Calculated properties

B2 NiMn in Pm-3m; r2SCAN; density of states within about 0.2 eV of the Fermi energy: 0.496 states/eV per atom; Fermi-surface average of vF: 4.558 10⁵ m/s; spin polarization P close to the Fermi level: -36.86 %; Voigt–Reuss–Hill shear modulus: 59.38 GPa; Hill-averaged Young's modulus: 157.5 GPa; c11: 185.6 GPa
MnP-type PtGe, biaxially strained by -2.4% in the (001) plane; LDA; density of states within about 0.2 eV of the Fermi energy: 0.259 states/eV per atom
GeSb2Te4, sheet; HSE06@PBE (remark: doubtful); electron affinity: 4.06 eV
Sr2TiRuO6 in P4/mmm, biaxially strained by +1.2% in the (100) plane; PBEsol; density of states within about 0.2 eV of the Fermi energy: 0.345 states/eV per atom; spin polarization P close to the Fermi level: 18.57 %; largest local magnetic moment (spin contribution): 0.379 Bohr magnetons